Calculated properties

We ran rev-vdW-DF2 on H-precovered Rh(111) (5.1 H per nm²) with adsorbed RhCl(PF₃)₂ (surface cell area 1.57 nm²) (remark: it may split as it lands) and found that its q_ads (Bader) is -0.26 e, its ΔWF on adsorption is 0.13 eV and its highest harmonic wavenumber of the adsorbate is 839 cm^-1.
When BF₃ on mono-H-terminated Si(100)-(2×1), both dimer atoms carrying one H each (molecularly adsorbed at 0.85 per nm²) is calculated with r²SCAN+rVV10, the adsorbate net charge from Bader analysis is -0.05 e and the ΔE_vac on adsorption is 0.06 eV.
When cyclo-CCHCH(O)CHCHCH_ads at the Mo(110) surface is calculated with rev-vdW-DF2 (remark: some starts fell apart, so it may be short-lived), the q_ads (Bader) is -1.91 e, the ΔΦ (after minus before adsorption) at one adsorbate per 1.12 nm² is -0.55 eV and the highest harmonic wavenumber of the adsorbate is 3048 cm^-1.
We ran rev-vdW-DF2 on SiH₃SiH₂ on Si-terminated tetragonal MoSi₂(112) in the presence of preadsorbed oxygen (7.3 × 10¹⁴ atoms/cm²) (surface cell area 1.24 nm²) (remark: the surface itself rearranges; the layer rearranges into a lower form than its reference; the layer has a lower arrangement that the search missed; may include a further rebuilding of the surface) and found that its q_ads (Bader) is 0.05 e, its ΔWF on adsorption is -0.05 eV and its highest harmonic wavenumber of the adsorbate is 2175 cm^-1.
When NH₃ on the bare (101) surface of anatase TiO₂ (molecularly adsorbed at 0.86 per nm²) is calculated with r²SCAN+rVV10, the adsorbate net charge from Bader analysis is 0.10 e and the ΔE_vac on adsorption is -0.76 eV.
We ran rev-vdW-DF2 on Ru(CO)₂ on CO/Ru(0001) at a precoverage of 7.9 CO/nm² (surface cell area 1.02 nm²) (remark: an adsorbed state may be short-lived) and found that its q_ads (Bader) is 0.11 e, its ΔWF on adsorption is 0.02 eV and its highest harmonic wavenumber of the adsorbate is 2008 cm^-1.
We ran rev-vdW-DF2 on the ring species cyclo[CH₂CHCHCHCHCHCHCH] adsorbed on Si-terminated PtSi(011), axes ordered b < a < c and found that its q_ads (Bader) is -1.17 e, its ΔΦ (after minus before adsorption) at one adsorbate per 1.58 nm² is -0.35 eV and its highest harmonic wavenumber of the adsorbate is 3058 cm^-1.
When SnEt4 adsorbed on α-cristobalite SiO2(101) with 4.9 single silanols per nm² (molecularly adsorbed at 0.61 per nm²) is calculated with r²SCAN+rVV10, the adsorbate net charge from Bader analysis is 0.03 e and the ΔE_vac on adsorption is -0.20 eV.
When SiMe3Cl adsorbed on bare β-Si3N4(0001) (molecularly adsorbed at 0.67 per nm²) is calculated with r²SCAN+rVV10 (remark: the surface is metastable, as it has a lower form; at best metastable, as a reacted form is lower in r2SCAN+rVV10), the adsorbate net charge from Bader analysis is 0.04 e and the ΔE_vac on adsorption is -1.09 eV.
When HNMe2 adsorbed on fluorinated monoclinic ZrO2(-111), with 18.0 F per nm² (coverage 0.75 per nm², intact) is calculated with r²SCAN+rVV10 (remark: the surface is metastable, as it has a lower form; a bond of the surface opens), the adsorbate net charge from Bader analysis is 0.17 e and the ΔE_vac on adsorption is -0.65 eV.
We ran rev-vdW-DF2 on HCN on CN/Ir(111) at a precoverage of 6.8 CN/nm² (surface cell area 1.03 nm²) (remark: the search may have missed a lower arrangement of the layer) and found that its q_ads (Bader) is 0.13 e, its ΔWF on adsorption is -0.62 eV and its highest harmonic wavenumber of the adsorbate is 3345 cm^-1.
When H2O adsorbed on Ge(100)-(2×1), with one OH and one H on each dimer, and every OH on the same side of the row (coverage 0.78 per nm², intact) is calculated with r²SCAN+rVV10, the adsorbate net charge from Bader analysis is -0.01 e and the ΔE_vac on adsorption is -0.05 eV.
When octafluorocyclobutane adsorbed on bare Ti(0001) (molecularly adsorbed at 0.84 per nm²) is calculated with r²SCAN+rVV10 (remark: the slab's magnetism is unchecked; the slab's magnetism is probably much exaggerated; at best metastable, as a reacted form is lower in r2SCAN+rVV10; some Bader basins are ill defined), the adsorbate net charge from Bader analysis is -0.12 e.
When Me-amd adsorbed on Al/Ni-terminated NiAl(110) precovered with 4.3 CN per nm² (0.94 nm² cell, Me-amd: N,N'-dimethylacetamidinate) is calculated with rev-vdW-DF2 (remark: the layer rearranges into a higher form than its reference, and a lower one may exist; the search may have missed a lower arrangement of the layer), the q_ads (Bader) is -0.81 e, the ΔWF on adsorption is -0.78 eV and the highest harmonic wavenumber of the adsorbate is 3070 cm^-1.
When BMe3 adsorbed on fluorinated α-Al2O3(0001), with 15.3 bridging F per nm² (coverage 0.73 per nm², intact) is calculated with r²SCAN+rVV10, the adsorbate net charge from Bader analysis is 0.02 e and the ΔE_vac on adsorption is -0.02 eV.
When HfCp(NMe2)3 adsorbed on bare Cu(111) (coverage 0.67 per nm², intact) is calculated with r²SCAN+rVV10, the adsorbate net charge from Bader analysis is 0.09 e and the adsorbate-induced work-function shift, Δφ is -1.56 eV.
When CH₃CH₂CH on Si-terminated Mo₃Si(110) is calculated with rev-vdW-DF2, the q_ads (Bader) is -0.90 e, the ΔΦ (after minus before adsorption) at one adsorbate per 1.35 nm² is -0.11 eV and the highest harmonic wavenumber of the adsorbate is 3004 cm^-1.
We ran r²SCAN+rVV10 on CF adsorbed on bare CoSi2(111), ending in a Si-Co-Si trilayer (coverage 0.91 per nm², intact) (remark: at best metastable, as a reacted form is lower in r2SCAN+rVV10; a bond of the surface opens) and found that its adsorbate net charge from Bader analysis is -1.83 e, its adsorbate-induced work-function shift, Δφ is 0.11 eV and its size of the Hirshfeld-partitioned spin moment on the adsorbed species is 0.00 Bohr magnetons.
When EtCOOH adsorbed on W(110), with half a layer of O in threefold hollows (2×1) (molecularly adsorbed at 0.88 per nm²) is calculated with r²SCAN+rVV10, the adsorbate net charge from Bader analysis is 0.02 e and the adsorbate-induced work-function shift, Δφ is -1.04 eV.
When Al(CH3)3 adsorbed on Al-terminated RuAl(100) precovered with 16.7 F per nm² (1.07 nm² cell) is calculated with rev-vdW-DF2 (remark: the surface itself rearranges; an adsorbed state may be short-lived), the q_ads (Bader) is 0.12 e, the ΔWF on adsorption is -0.07 eV and the highest harmonic wavenumber of the adsorbate is 3026 cm^-1.
We ran rev-vdW-DF2 on Al/Rh-terminated RhAl(110) with adsorbed RhCl₂ and found that its q_ads (Bader) is -1.47 e, its ΔΦ (after minus before adsorption) at one adsorbate per 1.01 nm² is 0.32 eV and its highest harmonic wavenumber of the adsorbate is 305 cm^-1.
We ran r²SCAN+rVV10 on Hf(OMe)4 adsorbed on bare RuO2(110) (coverage 0.85 per nm², intact) (remark: the slab's magnetism is unchecked; the slab's magnetism is probably much exaggerated) and found that its adsorbate net charge from Bader analysis is 0.38 e, its adsorbate-induced work-function shift, Δφ is -0.30 eV and its size of the Hirshfeld-partitioned spin moment on the adsorbed species is 0.15 Bohr magnetons.
When H₂O adsorbed on bare hexagonal La₂O₃(0001) (molecularly adsorbed at 0.83 per nm²) is calculated with r²SCAN+rVV10, the adsorbate net charge from Bader analysis is -0.03 e and the ΔE_vac on adsorption is -0.01 eV.
When SiClI₂ on Si-terminated TaSi₂(101̄2) is calculated with rev-vdW-DF2, the q_ads (Bader) is -0.45 e, the ΔΦ (after minus before adsorption) at one adsorbate per 1.53 nm² is 0.10 eV and the highest harmonic wavenumber of the adsorbate is 475 cm^-1.